Calculated properties

gas-phase dissociation Cu(acac)(NH3)⁻ (in loosely held pieces) → Cu(NH3)⁻ + acac, acac: acetylacetonato by ωB97M-V//ωB97X-D3(BJ) (remark: not checked against measurements; the ion is at best metastable; a dipole-bound anion wouldn't show in this basis) -> E<sub>diss</sub> at 0 K 3.22 eV